Compound	Space group	System	Method	Result
Li1 O3 U1	R3c	(11-20) slab, 10.8 Å thin film	LDA+U	net magnetization 0.20 Bohr magnetons per atom
Ca1 Ni3 O4	Pm-3n	P replacing O (P(O)), 1 out of 16	HSE06 hybrid DFT	net spin magnetic moment per cell 1 Bohr magnetons; largest on-site spin moment 0.354 Bohr magnetons